Simulation summary

Ir3Sc5 (P63/mcm) by DFT (r2SCAN) → density 8.72 g/cm³, energy above competing phases 42 meV/atom, cohesive energy 6.07 eV/atom, states at Fermi level 0.66 per eV per atom
VMnSbO6 (P21/c) by r²SCAN+U → density 5.38 g/cm³, energy above competing phases 44 meV/atom
CaHf15O31 (P1) by DFT (r2SCAN) → density 9.54 g/cm³, energy above competing phases 48 meV/atom, cohesive energy 7.69 eV/atom
SrNi2Sb2 (I4/mmm) by DFT (r2SCAN) → density 7.00 g/cm³, energy above competing phases 13 meV/atom, cohesive energy 3.78 eV/atom, states at Fermi level 0.47 per eV per atom
GaHfCu2 (P63/mmc) by DFT (r2SCAN) → density 10.50 g/cm³, energy above competing phases 26 meV/atom, cohesive energy 4.57 eV/atom, states at Fermi level 0.37 per eV per atom
Ho3Ag4Sn4 (Immm) by DFT (r2SCAN) → density 9.24 g/cm³, energy above competing phases 17 meV/atom, states at Fermi level 0.21 per eV per atom
BiGa2Sb (I-42d) by HSE06+D3 → density 6.74 g/cm³, energy above competing phases 20 meV/atom
MgSeO3 (R-3) by DFT (r2SCAN) → density 3.90 g/cm³, energy above competing phases 18 meV/atom, cohesive energy 4.32 eV/atom